Computed values

Si(111) terminated with one F per outermost Si atom, etch step (*Si)2SiF2 + F(g) → (*Si)SiF3 + *Si• (F• breaking the Si-Si back bond; once the site has reacted with 1 F2), cell area 1.15 nm² by HSE06-D3(BJ)//r²SCAN+rVV10 (remark: not checked against measurements; an adsorbed atom starts beneath the surface; the path was followed in a higher electronic state) → energy of reaction, separated reactants to product -4.09 eV
adsorbed BHF2 on Mo(110) by optB88-vdW//rev-vdW-DF2 (remark: the same calculation in rev-vdW-DF2 missed its lab check) → binding energy to the surface (negative if bound) -1.12 eV, formation energy E_f with respect to gaseous HF, BH3 and H2 -4.12 eV
third transition state in the aqueous cleavage of the Si-O bond of Si(OH)2F-OSi(OH)3 (a cluster model of SiO2) by acetic acid, 3 further explicit waters, etchant at 1 mol/L, associative path; at this point: Si-O breaks by B3LYP-D4/C-PCM → length of the Si–O bond to the leaving group 2.305 Å, imaginary frequency magnitude 124 cm-1
adsorbed BH2OH on Ru(0001) by detailed balance with unit sticking on rev-vdW-DF2 (remark: this method missed its lab check on binding energies) → log10 of the desorption rate constant in s⁻¹ at 200 °C -5.3, log10 of the desorption rate constant in s⁻¹ at 300 °C -1.4, log10 of the desorption rate constant in s⁻¹ at 400 °C 1.3
inward diffusion of H at the Rh(111) surface, the most weakly bound atom of an adsorbed layer of 14.2 H atoms/nm² (8 per cell), with the others left on the surface, from its most stable site up to 2.15 Å deep to that 2.15 to 4.3 Å deep, no tunneling by r²SCAN+rVV10 + harmonic transition-state theory on rescaled rev-vdW-DF2 geometries and vibrations (remark: not checked against measurements; the slab may have a lower magnetic state) → log₁₀(k/s⁻¹) at 200 °C 6.8, log₁₀(k/s⁻¹) at 300 °C 7.9, log₁₀(k/s⁻¹) at 400 °C 8.6
gaseous Ta(NtBu)H(NMe2)2 by PBE0-D3(BJ) → μ 2.67 D, E(HOMO) -6.44 eV, calculated ΔE_HOMO-LUMO 6.09 eV, E_ZPE 778.5 kJ/mol, S⦵(298 K) 573 J/(mol K), harmonic frequency of the strongest IR band 2989 cm-1
electron-attachment-induced fragmentation of vapor-phase RuClBr into RuBr⁻ and neutral Cl by CCSD(T)//ωB97X-D3(BJ) (remark: not checked against measurements) → E_th (thermochemical, 0 K) 2.38 eV
wz-Al0.75Sc0.25N with a cation-site La concentration of 16.7%, single-domain (0001) epitaxial film, +3% biaxial strain, alloy modeled by one Al28Sc12La8N48 SQS by r²SCAN (remark: the same calculation in r2SCAN+rVV10 missed its lab check) → effective piezoelectric coefficient d33,f of a clamped film along the film normal 13.97 pm/V
the gas-phase reaction HfCp(OEt)3 → HfCp(OEt)2 + OEt by a collision-limit estimate on PBE0-D3(BJ) (remark: not checked against measurements) → log10 k_∞ (s⁻¹), upper bound, 200 °C -28.9, log10 k_∞ (s⁻¹), upper bound, 300 °C -20.3, log10 k_∞ (s⁻¹), upper bound, 400 °C -14.2
tetragonal germanium dioxide, O vacancy adjacent to a Ge vacancy (V(O)–V(Ge)), charge -1, spin 1/2, about Cs symmetry, nucleus: Ge with 6 O at 1.74 to 1.96 Å, 1.91 Å from the atom with the most spin by HSE06 (remark: the isotropic part lacks core polarization) → isotropic hyperfine coupling A_iso of the ⁷³Ge nucleus 10.3 MHz, b(⁷³Ge) (hyperfine tensor with A∥ = a + 2b) 0.34 MHz
adsorbed CF on clean Pnma NiSi(010), with b the shortest cell edge, non-dissociative adsorption, θ = 0.89 nm⁻² by rev-vdW-DF2 (remark: the thin slab distorts; the surface is metastable, as it has a lower form; a bond of the surface opens) → min. d(C–Si), adsorbate C to surface Si 1.88 Å
amorphous In-Ga-Zn oxide (In:Ga:Zn = 10:1:1), O atom (bonded to 4 In; 3.15 Å from the defect) at an O vacancy (charge 0; the missing O was bonded to 3 In; nearest metals In at 1.8 Å, In at 1.8 Å, In at 3.0 Å, In at 3.2 Å and In at 3.5 Å) by LAK on r²SCAN geometries (remark: such values missed their lab check; a learned potential made the glass) → C_Q (e²qQ/h) of ¹⁷O 2.97 MHz
supported Cu_3 cluster on bare RuO2(110), most stable three-dimensional or standing geometry by PBEsol (remark: the slab's magnetism may be an artefact) → shortest Cu-Cu bond length in the cluster 2.27 Å, shortest distance to a surface O atom 1.86 Å, net Bader charge of the cluster 0.84 e, Hirshfeld-partitioned net spin moment on the supported cluster 0.0 Bohr magnetons, energy to detach the cluster from the support with its shape held frozen (positive if bound) 5.07 eV
anatase TiO2 with 1 Sr for Ti and 1 O vacancy in 8 formula units, lowest arrangement found, stress-free, space group P1, the ideal anatase cell's axes a ≤ b by LDA (remark: not checked against measurements; the anatase cell is probably only metastable; the anatase cell is partly reconstructed) → cell length a 3.576 Å, b-axis lattice constant 3.756 Å, unit-cell edge length c 10.393 Å, V_f.u. 34.60 Å³, maximum lattice angle deviation from 90° 6.0 degrees
gas-phase dissociation SnCl3(NHtBu) → SnCl3 + NHtBu by PBE0-D3(BJ)//ωB97X-D3(BJ) (remark: not checked against measurements) → 0 K bond dissociation energy 2.73 eV
gaseous ZrF4(OH2), name: aquatetrafluorozirconium by ωB97M-V//ωB97X-D3(BJ) (remark: DFT may falsely share the charge between the ion's pieces) → energy of the optimised cation (weakly bound fragments) relative to the cation at the neutral geometry -1.81 eV
rutile magnesium fluoride, substitutional W impurity at the Mg site (W(Mg)) by r²SCAN (remark: the spin is unsure) → local magnetic moment on the W atom in charge state +3, within its PAW sphere 0.89 Bohr magnetons, local magnetic moment on the W atom in charge state +2, within its PAW sphere 1.78 Bohr magnetons, local magnetic moment on the W atom in charge state +1, within its PAW sphere 2.67 Bohr magnetons, local magnetic moment on the W atom in charge state 0, within its PAW sphere 1.82 Bohr magnetons, local magnetic moment on the W atom in charge state -2, within its PAW sphere 3.34 Bohr magnetons
tetragonal BaTiO3, 180° DW, (100) wall plane, V_Ba at the wall, biaxially clamped to SrTiO3 along a and b, defect charge state -2, located at (0, 0, 0) of the paraelectric parent cell, periodic wall area 65 Å² per defect by r²SCAN on r²SCAN+rVV10 geometries (remark: not checked against measurements; uncorrected for its images' field, which can attract the wall) → E_bind (defect–wall, positive when attractive) 0.012 eV, abs(E_domain 1 − E_domain 2) of the defect 0.000 eV
Sc(CH3C(CH2)CH3)Cp2 adsorbed on Al/Sc-terminated Al3Sc(111) by rev-vdW-DF2 (remark: this method missed its lab check; some starts fell apart, so it may be short-lived) → formation energy relative to Sc(s), CH4(g) and H2(g) 11.27 eV
(0001) surface of β-Si3N4 with NH2 and NH coverages of 6.0 and 6.0 nm⁻², C atom (in C5HF6O2, which has no bond to the surface; bonded to O and 2 C; one of 2 alike) of reacted hexafluoroacetylacetone (enol) (split into C5HF6O2 (with no bond to the surface) and H (on N)), adsorption density 0.67 nm⁻² by r²SCAN ΔSCF on r²SCAN+rVV10 geometries (remark: its lab check passed, but had no case like this; other products may be lower; less sure, as electrons probably drifted into a level that the hole pulls down) → C 1s core-electron binding energy (CEBE) from the adsorbate-free substrate's vacuum level on a scale anchored to one measured line 291.01 eV
amorphous Ga-Zn oxide (Ga:Zn = 1:1), Ga atom (with a share of the trapped electrons; neighbours O at 1.93, 1.94 and 1.95 Å; nearest metal Zn at 2.51 Å; 1.57 Å from the defect) at an O vacancy (charge 0; the missing O was bonded to 2 Ga and 1 Zn; nearest metals Zn at 1.6 Å, Ga at 1.6 Å, Ga at 2.7 Å, Zn at 3.7 Å and Ga at 3.7 Å) by r²SCAN (remark: a learned potential made the glass) → additional s electron count in the atom's sphere compared with its defect-free value 0.13
ZnO (zinc oxide), Zn vacancy adjacent to a substitutional In impurity at the Zn site (V(Zn)–In(Zn)), charge +1, spin 1, about Cs symmetry, nucleus: Zn with 4 O at 1.93 to 2.02 Å, 2.02 Å from the atom with the most spin, mean of 2 alike by HSE06 (remark: the isotropic part lacks core polarization) → smallest-magnitude principal value of the ⁶⁷Zn hyperfine tensor -6.74 MHz, middle ⁶⁷Zn A-tensor principal value (ordered by magnitude) -9.80 MHz, principal component of A(⁶⁷Zn) with the largest absolute value -10.2 MHz
gas-phase reaction Al(CH2CHCH2)(CH3)2 → Al(CH2CHCH)(CH3) + CH4 by optB88-vdW//PBE0-D3(BJ) (remark: the same calculation in ωB97M-V missed its lab check on main-group barriers) → ΔH‡_298 (single step) 191.4 kJ/mol
methylated a-SiO2 (SiOCH model) with 2.8 Si-CH3 and 1.4 OH per nm², reaction O-H* + Ru(acac)2(CO)2 → O-Ru(acac)(CO)2* + Hacac (Ru(acac)2(CO)2 = bis(acetylacetonato)dicarbonylruthenium) at a full inhibitor layer of (dimethylamino)trimethylsilane (bound by SiMe3(NMe2) + H* → SiC3H9* + C2H7N; 0.7 per nm²), 1.45 nm² periodic slab, gas held at 10 Pa by transition-state theory on rev-vdW-DF2//r²SCAN+rVV10 (remark: not checked against measurements; from a constrained structure, not a true saddle; one patch of a glass that a learned potential made; the slab may have a lower form; the top may be a constrained point on the way into the layer; with estimated vibrations) → Arrhenius parameter E_a for the rate constant from the adsorbed state at 250 °C 2.22 eV, log10 of the surface reaction rate constant relative to the adsorbed state, k in s⁻¹, T = 250 °C -9.7, log10 of the rate constant of the reverse reaction in s⁻¹ at 250 °C 4.4, log10 of the fraction of impinging molecules that react at 250 °C -20.8
gas-phase dissociation HfEtCl3 → HfEtCl2 + Cl by B2GP-PLYP-D3(BJ)//ωB97X-D3(BJ) (remark: not checked against measurements) → 0 K bond dissociation energy 5.49 eV
Cl-terminated Si(001)-(2×1), reaction SiH3(g) + Cl* → SiH3Cl(g) (abstraction by a radical) at a surface Ge atom next to Si, surface supercell of 2.36 nm² by RPBE//r²SCAN+rVV10 (remark: not checked against measurements) → reaction energy ΔE, separated reactants → separated products -1.23 eV, E_rxn with the gaseous product still adsorbed, relative to the separated reactants -1.12 eV, desorption energy of the gaseous product -0.11 eV
InAs (indium arsenide), Ag interstitial defect (Ag(i)), optimal growth conditions for doping, Ag at 0 eV on a chemical-potential scale where the pure element is 0 by r²SCAN+rVV10 with HSE06 band edges (remark: a lower state may be missing; not checked against measurements) → formation energy at the VBM for charge state +1 0.64 eV, defect formation energy at mid-gap 0.85 eV
cubic boron arsenide, substitutional Be impurity at the B site (Be(B)) by HSE06 (remark: may be too deep; not checked against measurements) → (0/-) charge transition level above the VBM 0.24 eV, (0/-) charge transition level below the CBM 1.59 eV
the gas-phase dissociation TiMe⁺ → Ti + CH3⁺ by ωB97M-V//ωB97X-D3(BJ) (remark: not checked against measurements; a ground state's spin is unsure) → ΔE_diss(0 K) 5.58 eV
Ge (germanium), H interstitial defect adjacent to a N substitutional (H(i)–N(Ge)), at the measured lattice, charge 0, C3v symmetry, local vibrational mode: the highest of 4, mainly a stretch of N-H by PBEsol (remark: rough, as the stretch pulls hard on its neighbours) → ω_harm (64-site cell, 1 k-point) 2595 cm-1
gas-phase dissociative ionization e⁻ + IrMeCl → IrCl⁺ + CH3 + 2 e⁻ by ωB97M-V//ωB97X-D3(BJ) (remark: not checked against measurements; a ground state's spin is unsure) → E_th (thermochemical, 0 K) 11.62 eV
OH⁺ + Bi(OH) + 2e⁻ fragmentation channel of gas-phase Bi(OH)2 under electron impact by ωB97M-V//ωB97X-D3(BJ) (remark: not checked against measurements) → E_th (thermochemical, 0 K) 15.70 eV